Computed values

Task: estimate the r2SCAN result for an O atom (bonded to 1 In, 1 Ga and 2 Zn at 1.98 to 2.15 Å) in amorphous InGaZnO4 (cooled at 270 K/ps) (defect-free, quenched sample 6) (remark: such values missed their lab check; a learned potential made the glass).
Answer: quadrupole coupling C_Q of ¹⁷O -2.75 MHz and field-gradient asymmetry η 0.12